DFT results

Crystal  Symmetry  Theory  Remark  Top optical phonon [cm⁻¹]
In2SiF6  Fm-3m, #225  r2SCAN meta-GGA  without LO-TO splitting  711